Calculations on a Si vacancy with added H near the interface of Si<sub>2</sub>N<sub>2</sub>O on Si(001) (3.5 Å deep in Si, measured from interface 1) with HSE06 hybrid DFT (remark: one site in one model; not checked against measurements) yield a binding energy with respect to the hydrogen interstitial 8.4 Å deep in the silicon (positive when bound) for a Fermi level at the silicon conduction band edge of 2.35 eV.